| compound | symmetry | case | method | result | experimental value |
|---|---|---|---|---|---|
| In2BaSe4 | Fddd, orthorhombic | Sn-for-In substitution (Sn_In), Wyckoff site 32h, x = 0.12, y = 0.26, z = 0.75 | r2SCAN+rVV10 with HSE06 band edges | transition level ε(+/0) measured from the VBM 1.86 eV; transition level ε(+/0) measured down from the CBM 0.81 eV; transition level ε(0/−) measured from the VBM 2.07 eV; transition level ε(0/−) measured down from the CBM 0.60 eV | - |
| wurtzite cadmium selenide | - | As-for-Se substitution (As_Se) | r2SCAN+rVV10 with HSE06 band edges | transition level ε(0/−) measured from the VBM 0.64 eV; transition level ε(0/−) measured down from the CBM 0.95 eV | CdSe (P63mc): defect level above the valence band = 750 meV (for As, acceptor) |
| HfTl2Se3 | P21/m, monoclinic | Br-for-Se substitution (Br_Se), on the 2e position, fractional coordinates 0.13, 0.25, 0.69 | r2SCAN+rVV10 with HSE06 band edges | transition level ε(+/0) measured from the VBM 1.01 eV; transition level ε(+/0) measured down from the CBM 0.01 eV | - |
| α-quartz SiO2 | P3221 | B on Si's site next to C on Si's site | hybrid DFT (HSE06) | transition level ε(0/−) measured from the VBM 3.05 eV; transition level ε(0/−) measured down from the CBM 4.73 eV | - |